Formula  System  Theory  Remark  Adsorption energy, negative when adsorption is favourable [eV]
AlMe2Cl adsorbed on α-quartz SiO2(0001) with 9.7 F per nm²  coverage 0.70 × 10¹⁴ cm⁻², molecular state  HSE06-D3//r2SCAN+rVV10  not checked against measurements; counts from the monomer, though the vapour can be largely dimers; at best metastable, as a reacted form is lower in r2SCAN+rVV10  -0.55